Formula  Symmetry  System  Theory  Nearest-neighbour distance d$_{NN}$ of Si (neighbour: Te), charge +2 [angstrom]  Si displacement from the ideal lattice site, charge state +2 [angstrom]  Nearest-neighbour distance d$_{NN}$ of Si (neighbour: Te), charge +1 [angstrom]  Si displacement from the ideal lattice site, charge state +1 [angstrom]  Nearest-neighbour distance d$_{NN}$ of Si (neighbour: Te), charge -1 [angstrom]  Si displacement from the ideal lattice site, charge state -1 [angstrom]
Mg$_{3}$CdTe$_{4}$  P-43m  silicon on the cadmium site, an ordered alloy  DFT-HSE06  2.54  0.02  2.69  0.01  2.78  1.47